According to LDA, TiAgZn (P-6m2) (on the lattice of HfAgZn) has an electronic density of states near the Fermi level (within about 0.2 eV) of 0.825 states/eV per atom and an avg. Fermi velocity vF of 3.123 10⁵ m/s.
According to PBEsol, Mn3Pt2 (P4/mmm) (+1% axial strain in the [100] direction) (remark: not the ground state; doubtful) has an electronic density of states near the Fermi level (within about 0.2 eV) of 0.784 states/eV per atom, a spin polarization P close to the Fermi level of 15.07 %, a max. atomic spin moment ms of 3.739 μ_B, an energy relative to the unstrained structure of 0.661 meV per atom and a σ_uniaxial (tensile > 0) of 1.629 GPa.